Simulation summary

PBEsol run on SrLa, (112̄0)-cut slab, approximately 8 Å thick finished: N(E) within ~0.2 eV of E_F = 1.856 states/eV per atom
PET-OMat-S (machine-learned potential) run on LaIrP(110) slab in I4₁md, slab thickness = 7.3 Å finished: surface energy = 1.02 J/m2
PBE+rVV10L run on HgSiCSe in R3m, sheet, 3 layers finished: work function Φ = 4.10 eV
PBE+D3(BJ) run on beta-HfNI, atomically thin sheet, layer count 2 finished: CBM depth below vacuum = 4.01 eV
LDA run on PbC₂O₄ in P1̄, atomically thin sheet, 1L finished: CBM depth below vacuum = 3.13 eV
PBE+D3 run on orthorhombic LaGaO₃(001) slab in Pnma, slab thickness = 5.5 Å finished: theoretical electronic band gap = 2.47 eV [observed: bulk LaGaO3 (orthorhombic perovskite, Pnma): band gap = 4.4 eV]
PBEsol run on stannite Cu₂ZnGeSe₄ in I4̄2m, Mn_Cu, site fraction 1/8 finished: a-axis length = 5.599 Å, cell length c = 11.13 Å, average nearest-neighbor distance at the 4-coordinate dopant site = 2.454 Å, relative change in mean atomic volume = 1.618 %
GFN1-xTB (tight binding) run on SiGe7 in P-43m finished: volume = 24.0 Å^3/atom
r²SCAN run on Ta2NbSi6 in C222, (001) surface, 13.2 Å film (remark: doubtful: it includes the strain energy of another functional's geometry) finished: surface energy = 2.56 J/m2
PBEsol run on SnSiGe₂ in P4̄m2 finished: D_calc = 4.924 g/cm^3, average nearest-neighbor distance ⟨d_NN⟩ = 2.481 Å, mean separation ⟨d⟩ between silicon and its 4 closest neighbors = 2.439 Å, mean separation ⟨d⟩ between tin and its 4 closest neighbors = 2.605 Å
AM05 run on Pt2GeSi in Pmc21, (010) surface, 18.3 Å film finished: work function Φ = 4.60 eV
PBE run on PtSeTe in P3m1, Cl substituting for Se, 1 in 9 finished: N(E) within ~0.4 eV of E_F = 0.343 states/eV per atom
PBEsol run on Mn₃Fe₃Co₂ in P4̄m2 (remark: doubtful) finished: N(E) within ~0.4 eV of E_F = 1.093 states/eV per atom, spin polarization near E_F = 25.79 %, maximum local spin moment = 2.500 Bohr magnetons
PBEsol run on LiO in P6̄2m finished: a-axis length = 5.325 Å, cell length c = 3.940 Å
PBEsol run on β-Si₃N₄(0001) slab, slab thickness = 4.4 Å finished: IP = 5.91 eV
PBEsol run on MoTi in Pm-3m finished: volume = 15.3 Å^3/atom